Computed values

revPBE run on wurtzite mercury(II) telluride, (10-10) surface, film thickness 16.0 Å (remark: doubtful: it includes the strain energy of another functional's geometry) finished: surface energy γ = 0.01 J/m2
HSE run on BN (boron nitride) in P-6m2, no. 187, 2D sheet, 1 ML finished: ionization potential = 6.63 eV